With HSE06 hybrid DFT, we obtain for nitrogen vacancy (V_N) in the vicinity of the Si3N4/GaN(1-100) interface (4.1 Å into the amorphous Si3N4 from interface 2, at a site bonded to 3 Si) (remark: one site in one model) an integrated spin density in charge state 0 of 1 μ_B, a nearest Si–Si spacing across the vacancy for q = 0 of 2.49 angstrom and a max. Hirshfeld spin per atom (Si, q = 0) of 0.45 μ_B. With HSE06 hybrid DFT, we obtain for a Si dangling bond (backed by two Si and one Ge) with added NH2 near the interface of SiO2 on Si0.5Ge0.5(001) strained to Si (0.8 Å into the Si0.5Ge0.5 from interface 2) (remark: one site in one model; its depth differs with its charge) an integrated spin density in charge state 0 of 0.00 μ_B. With HSE06 hybrid DFT, we obtain for substitutional silicon (Si_Al) near the interface in an amorphous Al2O3-on-SiO2 stack, both layers amorphous (4.9 Å into the amorphous Al2O3 from interface 2, at a site bonded to 5 O) (remark: one site in one model) an integrated spin density in charge state +2 of 1 μ_B, a shortest bond length of the Si atom, to O, charge state +2 of 1.665 angstrom, an IAO-based partial atomic charge on Si at total charge +2 of 1.75 e and a max. Hirshfeld spin per atom (O, q = +2) of 0.47 μ_B. With HSE06 hybrid DFT, we obtain for a-La2O3/a-SiO2 interface with a nearby oxygen vacancy (0.1 Å into the amorphous SiO2 from interface 2, at a site bonded to 2 La + 1 Si) (remark: one site in one model) an integrated spin density in charge state +2 of 0.00 μ_B and a nearest La–La spacing across the vacancy for q = +2 of 3.89 angstrom. With HSE06 hybrid DFT, we obtain for C on O's site with added H near the interface of amorphous SiO2 on amorphous InGaZnO4 (1.7 Å into the amorphous InGaZnO4 from interface 1) (remark: one site in one model; the passivant doesn't stay bonded at the defect) an integrated spin density in charge state +3 of 0.00 μ_B. Calculations on V_O with added S near the a-Al2O3/a-InGa3Zn2O8 interface (0.3 Å into the amorphous InGa3Zn2O8 from interface 1) with HSE06 hybrid DFT (remark: one site in one model; the passivant doesn't stay bonded at the defect; its depth differs with its charge) yield an integrated spin density in charge state +5 of 1 μ_B, a shortest bond length of the S atom, to O, charge state +5 of 1.502 angstrom, an IAO-based partial atomic charge on S at total charge +5 of 1.25 e and a max. Hirshfeld spin per atom (S, q = +5) of 0.50 μ_B. With HSE06 hybrid DFT, we obtain for near-interfacial V_O defect containing 2 added F atoms, m-HfO2(001) on a-SiO2 (0.6 Å into the amorphous SiO2 from interface 1) (remark: one site in one model) an integrated spin density in charge state -2 of 0.00 μ_B. Calculations on an interface-adjacent O interstitial in the Al2SiO5/GaN(0001) heterostructure (1.3 Å into the amorphous Al2SiO5 from interface 2, the N face, (000-1), of GaN against Al2SiO5, bonded to 2 Al + 1 Si at charge +2, bonded to 3 Al at charge -2) with HSE06 hybrid DFT (remark: one site in one model; its depth differs with its charge) yield an integrated spin density in charge state -1 of 1 μ_B, a shortest bond length of the O atom, to Al, charge state -1 of 1.818 angstrom, an IAO-based partial atomic charge on O at total charge -1 of -0.54 e and a max. Hirshfeld spin per atom (O, q = -1) of 0.71 μ_B. Calculations on V_O defect in the interface region of Al2O3 on Si(001) (5.3 Å into the amorphous Al2O3 from interface 2, the lower (001) face of Si against Al2O3, at a site bonded to 3 Al) with HSE06 hybrid DFT (remark: one site in one model) yield an integrated spin density in charge state +2 of 0.00 μ_B and a nearest Al–Al spacing across the vacancy for q = +2 of 3.42 angstrom. With HSE06 hybrid DFT, we obtain for V_O near the a-Al2O3/bixbyite-In2O3(001) interface (1.1 Å into the amorphous Al2O3 from interface 2, at a site bonded to 3 Al + 1 In) (remark: one site in one model) an integrated spin density in charge state +2 of 0.00 μ_B and a nearest Al–Al spacing across the vacancy for q = +2 of 3.07 angstrom. With r2SCAN meta-GGA, we obtain for interstitial Ag in Si-rich a-SiN:H (13 at.% H) (charge +2, mean over cells' lowest sites) (remark: the glass is a bond-switching model; charge or spin leaves the guest in some cells) a total magnetisation of 1 μ_B. With HSE06 hybrid DFT, we obtain for the Se-substituted N dangling bond (two Ga and one Al back-bond) near the interface of Si3N4 grown on the polar faces of Al0.25Ga0.75N (1.1 Å into the Al0.25Ga0.75N from interface 2, the N face, (000-1), of Al0.25Ga0.75N against Si3N4) (remark: one site in one model) an integrated spin density in charge state 0 of 0.00 μ_B, a shortest bond length of the Se atom, to Ga, charge state 0 of 2.339 angstrom and an IAO-based partial atomic charge on Se at total charge 0 of -0.12 e. With RPBE-D3(0) on r²SCAN+rVV10 geometries, we obtain for one N atom on free-standing monolayer h-BN with a four-atom hole (one N and its three neighbours) whose 6 rim atoms are replaced by O (where it lands) a total magnetization of 3 μ_B. With HSE06 hybrid DFT, we obtain for V_C near the SiO2/4H-SiC(1-100) interface (3.7 Å into the 4H-SiC from interface 1, at a site bonded to 4 Si) (remark: one site in one model) an integrated spin density in charge state 0 of 0.00 μ_B and a nearest Si–Si spacing across the vacancy for q = 0 of 2.74 angstrom. With HSE06 hybrid DFT, we obtain for Fe_Hf in free-standing monolayer 1T-HfSe2 (remark: such sites, shapes and spins missed their lab check) a N_↑ − N_↓ (q = -1) of 5 μ_B, a nearest-neighbour Fe–Se distance in charge state -1 of 2.63 angstrom, a q_Bader(Fe), charge state -1 of 1.25 e, a N_↑ − N_↓ (q = -2) of 4 μ_B, a nearest-neighbour Fe–Se distance in charge state -2 of 2.67 angstrom and a q_Bader(Fe), charge state -2 of 1.07 e. Calculations on O replacing As near the interface of Al2O3 on As-terminated In0.5Ga0.5As(001) (7.3 Å into the In0.5Ga0.5As from interface 1, the upper As-terminated (001) face of In0.5Ga0.5As against Al2O3, at a site bonded to 2 Ga + 2 In) with HSE06 hybrid DFT (remark: one site in one model) yield an integrated spin density in charge state +1 of 0.00 μ_B, a shortest bond length of the O atom, to Ga, charge state +1 of 1.937 angstrom and an IAO-based partial atomic charge on O at total charge +1 of -0.78 e. With RPBE-D3(0) on r²SCAN+rVV10 geometries, we obtain for one H2 molecule on free-standing monolayer 1H-MoS2 with two neighbouring S vacancies in the upper face (dissociated and chemisorbed) (remark: one such state, which may not be the lowest) a total magnetization of 2 μ_B. With HSE06 hybrid DFT, we obtain for C_O-H complex near the a-HfO2/a-InGaZnO4 interface (1.0 Å into the amorphous InGaZnO4 from interface 2) (remark: one site in one model) an integrated spin density in charge state +1 of 0.00 μ_B. Calculations on a Se vacancy plus one N atom near the interface of amorphous Al2O3 on monolayer WSe2 (1.6 Å into the monolayer WSe2 from interface 1) with HSE06+D3(BJ) (remark: one site in one model) yield an integrated spin density in charge state +1 of 0.00 μ_B, a shortest bond length of the N atom, to W, charge state +1 of 1.973 angstrom and an IAO-based partial atomic charge on N at total charge +1 of -0.62 e. Calculations on a regular Si-Si bond with added F near the interface of Si4O5N2 on Si(001) (0.1 Å into the amorphous Si4O5N2 from interface 2) with HSE06 hybrid DFT (remark: one site in one model; its depth differs with its charge) yield an integrated spin density in charge state 0 of 1 μ_B, a shortest bond length of the F atom, to Si, charge state 0 of 1.581 angstrom, an IAO-based partial atomic charge on F at total charge 0 of -0.54 e and a max. Hirshfeld spin per atom (Si, q = 0) of 0.47 μ_B. Calculations on Se-site Nb in free-standing 2H-MoSe2 single layer with HSE06 hybrid DFT (remark: such sites, shapes and spins missed their lab check) yield a N_↑ − N_↓ (q = +1) of 0.0 μ_B, a nearest-neighbour Nb–Mo distance in charge state +1 of 2.54 angstrom, a q_Bader(Nb), charge state +1 of 0.95 e, a N_↑ − N_↓ (q = 0) of 1 μ_B, a nearest-neighbour Nb–Mo distance in charge state 0 of 2.61 angstrom and a q_Bader(Nb), charge state 0 of 0.88 e. Calculations on a V_N–H complex near the SiO2/polar GaN interface (3.9 Å into the GaN from interface 1, the Ga face, (0001), of GaN against SiO2) with HSE06 hybrid DFT (remark: one site in one model) yield an integrated spin density in charge state +1 of 1 μ_B, a shortest bond length of the H atom, to Ga, charge state +1 of 1.741 angstrom, an IAO-based partial atomic charge on H at total charge +1 of -0.14 e and a max. Hirshfeld spin per atom (Ga, q = +1) of 0.23 μ_B. Calculations on substitutional indium (In_Hf) near the interface in an amorphous HfO2-on-InGaZn4O7 stack, both layers amorphous (2.0 Å into the amorphous HfO2 from interface 2, at a site bonded to 8 O) with HSE06 hybrid DFT (remark: one site in one model) yield an integrated spin density in charge state -1 of 0.00 μ_B, a shortest bond length of the In atom, to O, charge state -1 of 2.082 angstrom and an IAO-based partial atomic charge on In at total charge -1 of 1.13 e. Calculations on an O vacancy with 2 N in place of 2 O beside it near the interface of amorphous Al2O3 on amorphous InGaZnO4 (5.1 Å into the amorphous Al2O3 from interface 1) with HSE06 hybrid DFT (remark: one site in one model; the defect moves or rebonds away from this site) yield an integrated spin density in charge state +5 of 1 μ_B and a max. Hirshfeld spin per atom (N, q = +5) of 0.53 μ_B.